First-principles data

At the GGA-PBEsol level, Cd2HgSTe2 (space group Cm) shows a ΔHf of -0.34 eV atom⁻¹.